Relaxed structures from a DFT study of As on In's site at the In core of the 90° Shockley partial in InP (F-43m)

They can include metastable forms and reference structures, such as a clean host or a free molecule. Learned potentials proposed many of the starting structures, and made any amorphous part.

The defect in the dipole's cell (AsIn287P288, charge +2), relaxed in r2SCAN:
576
Lattice="20.4103 -20.5032 0.021 22.9027 20.5032 -0.0398 0 0 16.707" pbc="T T T"
P 11.417 -10.669 0.021
P 28.303 -7.267 -0.002
In 8.95 -6.373 0.013
In 30.705 -6.439 0.021
P 30.783 -3.873 0.007
P 37.693 -3.934 -0.002
P 8.845 -3.81 0.013
In 3.958 -2.982 0.008
In 1.107 0.43 0.005
In 8.225 0.415 0.036
P 36.88 2.935 -0.008
P 22.087 2.994 -0.015
In 17.414 3.852 -0.009
In 24.509 3.871 -0.017
P 17.412 6.393 0
P 24.605 6.424 -0.009
P 31.886 6.358 0.038
In 34.309 7.248 -0.008
In 19.818 7.258 -0.008
In 27.028 7.268 -0.002
P 12.653 9.775 -0.014
P 19.83 9.81 0.001
P 27.056 9.829 -0.007
In 15.044 10.623 0.029
In 22.229 10.684 -0.011
In 29.475 10.684 0.007
P 22.177 13.242 -0.017
P 29.441 13.249 -0.015
In 17.392 14.023 -0.006
In 24.582 14.1 -0.022
In 19.638 17.492 -0.032
P 3.538 -0.442 0.073
As 14.59 0.589 0.074
In 31.873 3.778 0.111
P 15.007 13.168 0.086
In 33.186 -3.092 0.286
P 33.933 -0.62 0.9
P 36.006 -0.632 1.741
In 11.624 0.615 1.774
P 12.725 -3.734 1.931
P 15.801 -0.324 1.907
In 12.664 -6.328 2.029
In 15.22 -2.914 2.005
P 30.052 -0.504 2.004
In 25.399 0.446 1.99
In 40.848 0.45 2.039
In 18.268 0.471 2.045
P 11.404 3.101 2.02
In 6.749 3.901 2.042
In 9.052 7.29 2.032
In 23.222 17.51 2.049
P 22.844 20.058 2.047
P 17.625 -17.505 2.089
In 20.034 -16.643 2.095
P 19.91 -14.088 2.093
P 27.078 -14.06 2.069
In 15.031 -13.267 2.098
In 22.316 -13.238 2.092
P 15.036 -10.684 2.093
P 22.285 -10.681 2.087
P 29.448 -10.677 2.076
In 31.861 -9.908 2.087
In 10.213 -9.773 2.115
In 17.461 -9.82 2.095
In 24.684 -9.822 2.087
P 31.848 -7.372 2.091
P 24.722 -7.267 2.084
P 10.223 -7.182 2.101
P 17.517 -7.246 2.096
In 19.949 -6.409 2.088
In 27.122 -6.424 2.083
P 27.228 -3.866 2.073
P 5.218 -3.816 2.108
P 20.104 -3.845 2.092
In 36.515 -3.145 2.1
In 22.534 -2.972 2.075
In 29.626 -3.045 2.091
In 7.634 -2.918 2.138
P 22.953 -0.431 2.058
In 4.79 0.434 2.132
P 4.393 2.978 2.074
P 18.526 3.004 2.094
P 25.716 2.992 2.06
In 35.547 3.719 2.079
In 28.173 3.823 2.071
In 13.816 3.873 2.068
In 20.934 3.87 2.078
P 35.51 6.317 2.068
P 13.851 6.407 2.055
P 21.007 6.419 2.083
P 28.246 6.39 2.08
In 30.68 7.236 2.131
In 16.246 7.251 2.092
In 23.413 7.287 2.08
P 16.243 9.791 2.11
P 23.437 9.842 2.08
P 30.705 9.818 2.095
In 18.634 10.655 2.09
In 25.849 10.699 2.079
P 18.583 13.206 2.091
P 25.81 13.26 2.07
In 20.969 14.083 2.074
In 28.225 14.125 2.076
P 20.836 16.639 2.056
In 34.226 -6.544 2.22
P 7.262 -0.373 2.248
P 33.037 2.88 2.249
P 34.167 -4.007 2.408
In 32.355 0.412 2.65
P 12.359 -0.476 3.931
In 28.834 0.424 4.037
In 37.086 0.427 3.991
P 16.405 -3.735 4.143
In 11.604 -2.962 4.101
P 26.447 -0.443 4.128
P 39.567 -0.438 4.057
In 21.761 0.442 4.149
P 14.951 2.998 4.15
P 36.852 2.97 4.148
In 39.29 3.841 4.13
P 10.257 6.497 4.121
P 24.436 16.65 4.142
In 19.638 17.526 4.132
P 21.227 -17.515 4.182
In 23.624 -16.656 4.186
P 16.276 -14.101 4.18
P 23.504 -14.103 4.181
In 18.695 -13.24 4.18
In 25.896 -13.247 4.177
P 11.422 -10.679 4.194
P 18.674 -10.677 4.178
P 25.853 -10.698 4.175
In 28.248 -9.871 4.17
In 13.835 -9.77 4.172
In 21.09 -9.83 4.176
P 21.14 -7.269 4.173
P 28.25 -7.331 4.173
P 13.859 -7.177 4.152
In 30.664 -6.6 4.185
In 23.547 -6.405 4.17
In 9.019 -6.259 4.196
In 16.297 -6.33 4.156
P 30.643 -4.077 4.164
P 37.704 -3.907 4.202
P 23.688 -3.849 4.164
P 9.043 -3.646 4.201
In 3.934 -2.989 4.187
In 18.898 -2.963 4.161
In 26.095 -2.989 4.159
P 3.546 -0.445 4.175
P 19.298 -0.422 4.186
In 1.136 0.437 4.15
In 14.726 0.461 4.159
P 29.362 2.943 4.181
P 22.09 2.987 4.162
P 7.876 3.102 4.151
In 17.348 3.861 4.181
In 24.515 3.858 4.15
In 10.244 3.972 4.168
P 31.882 6.35 4.242
P 17.416 6.405 4.182
P 24.616 6.419 4.16
In 34.312 7.234 4.163
In 12.668 7.26 4.155
In 19.817 7.262 4.174
In 27.038 7.279 4.163
P 12.652 9.799 4.162
P 19.831 9.812 4.175
P 27.078 9.847 4.163
In 15.054 10.61 4.208
In 22.228 10.683 4.169
In 29.5 10.725 4.174
P 22.175 13.238 4.162
P 29.501 13.308 4.159
In 17.395 14.041 4.185
In 24.576 14.095 4.157
In 31.856 3.77 4.332
P 15.028 13.146 4.26
In 8.352 0.587 4.395
In 32.928 -3.129 4.487
P 32.254 -0.64 5.128
In 10.835 0.59 5.693
P 30.174 -0.64 5.947
P 36.126 -0.504 6.136
In 40.821 0.436 6.146
P 17.514 -7.22 6.238
P 20.093 -3.838 6.243
In 29.587 -3.136 6.239
In 22.524 -2.974 6.248
P 22.925 -0.432 6.238
In 25.344 0.46 6.233
P 11.442 3.034 6.188
P 25.692 3.002 6.249
In 20.909 3.851 6.249
In 28.134 3.852 6.241
P 13.844 6.418 6.242
In 9.063 7.285 6.23
In 23.413 7.272 6.249
P 25.801 13.242 6.243
In 20.974 14.098 6.247
In 28.214 14.101 6.243
P 20.834 16.656 6.225
In 23.221 17.526 6.227
P 22.854 20.076 6.194
P 17.601 -17.514 6.262
In 20.017 -16.654 6.269
P 19.899 -14.095 6.272
P 27.084 -14.065 6.276
In 15.073 -13.219 6.268
In 22.308 -13.246 6.271
P 22.276 -10.687 6.268
P 29.453 -10.678 6.26
P 15.052 -10.649 6.257
In 31.863 -9.893 6.279
In 10.216 -9.776 6.281
In 17.472 -9.791 6.256
In 24.675 -9.83 6.261
P 31.851 -7.353 6.293
P 24.707 -7.276 6.263
P 10.227 -7.186 6.279
In 27.11 -6.452 6.264
In 19.948 -6.397 6.253
In 12.664 -6.314 6.267
P 27.191 -3.899 6.26
P 5.197 -3.848 6.265
P 12.735 -3.722 6.277
In 36.508 -3.051 6.274
In 7.602 -2.928 6.276
In 15.236 -2.91 6.289
P 6.996 -0.434 6.321
In 4.622 0.429 6.3
In 18.123 0.442 6.298
P 4.38 2.985 6.261
P 18.5 2.981 6.26
In 35.641 3.844 6.278
In 6.747 3.892 6.267
In 13.823 3.874 6.256
P 21.007 6.407 6.257
P 28.234 6.412 6.26
P 35.559 6.405 6.254
In 16.238 7.258 6.276
In 30.666 7.261 6.305
P 16.246 9.8 6.296
P 23.436 9.83 6.254
P 30.7 9.836 6.269
In 18.64 10.655 6.265
In 25.848 10.683 6.251
P 18.595 13.202 6.264
In 34.239 -6.534 6.364
P 15.658 -0.37 6.375
P 33.223 2.937 6.43
P 34.192 -3.991 6.482
In 33.846 0.461 6.821
P 10.566 -0.446 8.049
P 26.63 -0.432 8.249
In 29.125 0.432 8.186
In 37.364 0.403 8.169
P 25.876 -10.653 8.35
In 28.279 -9.819 8.347
P 21.129 -7.252 8.35
P 13.891 -7.228 8.33
In 16.327 -6.386 8.346
In 23.543 -6.396 8.349
P 16.472 -3.825 8.339
P 23.687 -3.834 8.342
In 18.924 -2.983 8.343
In 26.098 -2.961 8.338
In 11.259 -2.918 8.268
P 39.751 -0.451 8.281
P 19.358 -0.449 8.332
In 21.768 0.446 8.321
P 36.881 2.937 8.345
P 7.934 2.982 8.328
P 22.081 2.991 8.339
P 29.394 2.972 8.308
P 15.021 3.101 8.342
In 10.288 3.896 8.288
In 17.393 3.915 8.349
In 24.5 3.869 8.337
In 39.294 3.857 8.325
P 10.259 6.438 8.303
P 24.604 6.422 8.344
In 34.308 7.248 8.346
In 12.656 7.254 8.331
In 19.844 7.292 8.347
P 12.654 9.789 8.34
P 27.054 9.826 8.346
In 22.242 10.699 8.342
P 29.437 13.243 8.339
P 22.184 13.254 8.337
In 17.394 14.029 8.348
In 24.588 14.106 8.332
P 24.453 16.662 8.315
In 19.64 17.496 8.321
P 21.217 -17.517 8.359
In 23.611 -16.653 8.365
P 16.28 -14.085 8.362
P 23.511 -14.095 8.358
In 18.696 -13.221 8.36
In 25.893 -13.201 8.35
P 11.416 -10.67 8.375
P 18.665 -10.653 8.354
In 13.84 -9.802 8.353
In 21.085 -9.815 8.353
P 28.306 -7.267 8.353
In 8.945 -6.378 8.37
In 30.71 -6.447 8.374
P 30.787 -3.88 8.36
P 37.695 -3.928 8.351
P 8.847 -3.82 8.37
In 3.959 -2.98 8.362
P 3.537 -0.44 8.422
In 1.108 0.432 8.357
In 8.176 0.411 8.4
P 31.885 6.357 8.391
P 17.451 6.451 8.357
In 27.026 7.266 8.351
P 19.846 9.838 8.355
In 15.046 10.631 8.384
In 29.473 10.68 8.36
P 15.009 13.176 8.44
In 14.553 0.595 8.546
In 31.871 3.777 8.464
In 33.188 -3.094 8.64
P 33.934 -0.621 9.253
In 12.064 0.591 9.818
P 36.007 -0.631 10.095
P 12.747 -3.719 10.285
In 25.39 0.447 10.338
P 17.626 -17.504 10.443
In 20.034 -16.64 10.448
P 19.91 -14.084 10.443
P 27.085 -14.063 10.423
In 22.316 -13.236 10.444
P 15.035 -10.68 10.447
P 22.283 -10.678 10.437
P 29.452 -10.682 10.431
In 31.866 -9.913 10.449
In 24.684 -9.82 10.439
P 31.85 -7.376 10.449
P 24.719 -7.264 10.433
In 19.94 -6.4 10.443
In 27.12 -6.423 10.434
In 12.666 -6.303 10.384
P 27.226 -3.865 10.423
P 20.09 -3.836 10.445
In 22.521 -2.967 10.429
In 29.625 -3.048 10.442
In 15.267 -2.923 10.411
P 30.05 -0.505 10.352
P 22.943 -0.426 10.402
In 18.285 0.436 10.448
In 40.853 0.451 10.395
P 4.39 2.978 10.427
P 11.433 3.031 10.371
P 18.522 2.987 10.43
P 25.715 2.993 10.411
In 35.547 3.719 10.432
In 28.172 3.824 10.423
In 6.749 3.896 10.389
In 13.788 3.945 10.393
In 20.918 3.864 10.431
P 35.51 6.318 10.422
P 21.014 6.416 10.435
P 28.246 6.391 10.434
P 13.85 6.471 10.436
In 9.064 7.284 10.382
In 16.252 7.273 10.441
In 23.416 7.286 10.435
P 23.44 9.843 10.434
P 30.706 9.819 10.449
In 18.641 10.668 10.444
In 25.851 10.699 10.434
P 18.587 13.217 10.446
P 25.811 13.259 10.424
In 20.973 14.09 10.428
In 28.225 14.123 10.43
P 20.838 16.645 10.41
In 23.224 17.514 10.403
P 22.85 20.061 10.405
In 15.03 -13.263 10.452
In 10.214 -9.77 10.469
In 17.457 -9.807 10.45
P 10.229 -7.18 10.455
P 17.505 -7.23 10.457
P 5.219 -3.819 10.461
In 36.516 -3.143 10.455
In 7.638 -2.925 10.494
P 15.912 -0.438 10.493
In 4.776 0.433 10.49
In 30.68 7.236 10.484
P 16.25 9.812 10.467
In 34.228 -6.543 10.576
P 7.234 -0.385 10.612
P 33.037 2.88 10.601
P 34.168 -4.006 10.762
In 32.353 0.412 10.999
P 12.335 -0.426 12.221
In 37.087 0.427 12.345
In 11.629 -2.894 12.44
P 39.567 -0.437 12.41
In 28.834 0.424 12.386
P 21.228 -17.515 12.536
In 23.624 -16.657 12.539
P 16.276 -14.101 12.533
P 23.505 -14.104 12.533
In 18.695 -13.24 12.531
In 25.896 -13.248 12.525
P 11.422 -10.679 12.548
P 18.674 -10.677 12.528
P 25.853 -10.698 12.526
In 28.249 -9.871 12.52
In 13.834 -9.767 12.526
In 21.09 -9.829 12.527
P 21.139 -7.268 12.522
P 28.249 -7.331 12.524
P 13.859 -7.175 12.506
In 30.663 -6.6 12.539
In 23.546 -6.404 12.521
In 16.301 -6.34 12.547
In 9.026 -6.248 12.544
P 30.642 -4.077 12.516
P 23.686 -3.847 12.513
In 3.934 -2.99 12.537
In 18.9 -2.965 12.531
In 26.094 -2.987 12.51
P 3.552 -0.444 12.544
P 26.446 -0.441 12.476
In 1.141 0.437 12.512
In 21.807 0.443 12.524
P 29.363 2.944 12.533
P 14.944 2.978 12.467
P 22.1 2.991 12.512
P 36.852 2.97 12.502
P 7.878 3.099 12.5
In 39.29 3.841 12.484
In 17.332 3.851 12.498
In 24.521 3.862 12.504
In 10.258 3.952 12.451
P 17.417 6.398 12.527
P 24.62 6.422 12.517
P 10.259 6.483 12.475
In 34.312 7.234 12.517
In 12.665 7.259 12.535
In 19.816 7.26 12.519
In 27.042 7.282 12.518
P 12.651 9.799 12.537
P 19.831 9.81 12.527
P 27.081 9.85 12.517
In 22.228 10.682 12.521
In 29.503 10.729 12.527
P 22.175 13.237 12.516
P 29.507 13.312 12.512
In 17.395 14.042 12.541
In 24.577 14.095 12.51
P 24.436 16.65 12.496
In 19.638 17.526 12.487
P 37.704 -3.907 12.557
P 16.413 -3.755 12.565
P 9.062 -3.637 12.551
P 19.366 -0.433 12.574
In 14.708 0.427 12.561
P 31.883 6.35 12.595
In 15.053 10.61 12.564
P 15.028 13.146 12.618
In 8.332 0.582 12.741
In 31.856 3.77 12.684
In 32.927 -3.129 12.84
P 32.253 -0.639 13.478
In 10.838 0.618 13.971
P 30.174 -0.638 14.299
P 36.124 -0.505 14.489
In 40.819 0.434 14.501
P 11.417 3.045 14.529
P 17.602 -17.516 14.616
In 20.018 -16.656 14.622
P 19.9 -14.098 14.623
P 27.08 -14.066 14.629
In 15.072 -13.223 14.621
In 22.308 -13.248 14.621
P 15.053 -10.653 14.609
P 22.276 -10.689 14.619
P 29.449 -10.678 14.613
In 31.856 -9.887 14.641
In 10.217 -9.773 14.634
In 17.477 -9.809 14.615
In 24.675 -9.83 14.611
P 24.707 -7.276 14.612
P 10.229 -7.181 14.631
P 17.528 -7.243 14.607
In 27.11 -6.452 14.615
In 19.957 -6.407 14.611
In 12.665 -6.311 14.617
P 27.191 -3.898 14.61
P 5.196 -3.848 14.617
P 20.11 -3.848 14.601
P 12.721 -3.713 14.631
In 29.586 -3.133 14.59
In 36.507 -3.052 14.628
In 22.538 -2.978 14.606
In 7.604 -2.941 14.611
P 22.961 -0.439 14.608
In 25.371 0.461 14.594
P 4.383 2.983 14.615
P 18.512 3 14.589
P 25.699 3.004 14.603
In 13.807 3.809 14.556
In 35.641 3.843 14.631
In 6.749 3.892 14.609
In 20.929 3.86 14.596
In 28.14 3.855 14.595
P 13.853 6.361 14.616
P 21.005 6.411 14.608
P 28.237 6.414 14.614
P 35.558 6.404 14.607
In 16.236 7.24 14.615
In 9.057 7.284 14.569
In 23.414 7.275 14.604
P 23.434 9.831 14.608
P 30.702 9.839 14.623
In 18.636 10.644 14.617
In 25.847 10.684 14.605
P 18.592 13.193 14.619
P 25.801 13.243 14.596
In 20.971 14.092 14.601
In 28.214 14.1 14.593
P 20.833 16.651 14.579
In 23.22 17.523 14.581
P 22.852 20.074 14.55
P 31.847 -7.348 14.651
In 34.237 -6.534 14.719
In 15.211 -2.917 14.69
P 7.017 -0.443 14.694
In 4.636 0.428 14.668
In 18.212 0.47 14.662
In 30.669 7.264 14.659
P 16.242 9.783 14.651
P 34.191 -3.991 14.837
P 33.222 2.937 14.783
P 15.705 -0.316 14.856
In 33.845 0.46 15.173
P 10.69 -0.411 16.411
In 29.136 0.432 16.542
In 37.361 0.402 16.522
In 11.257 -2.927 16.629
P 39.748 -0.455 16.634
P 26.646 -0.434 16.611
In 10.26 3.923 16.602
P 21.219 -17.518 16.712
In 23.613 -16.654 16.718
P 16.28 -14.089 16.715
P 23.508 -14.096 16.711
In 18.698 -13.232 16.714
In 25.888 -13.2 16.701
P 18.672 -10.668 16.71
P 25.872 -10.653 16.702
In 13.842 -9.807 16.705
In 21.09 -9.824 16.708
In 28.274 -9.818 16.698
P 21.139 -7.262 16.705
P 13.893 -7.231 16.679
In 16.332 -6.402 16.702
In 23.55 -6.402 16.704
P 16.488 -3.834 16.7
P 23.699 -3.839 16.697
In 18.946 -2.996 16.697
In 26.107 -2.962 16.693
P 19.393 -0.46 16.695
In 21.802 0.446 16.682
P 15.01 2.909 16.688
P 7.927 2.981 16.682
P 29.397 2.973 16.662
In 39.293 3.854 16.678
P 10.25 6.454 16.656
In 12.655 7.24 16.676
P 24.451 16.657 16.668
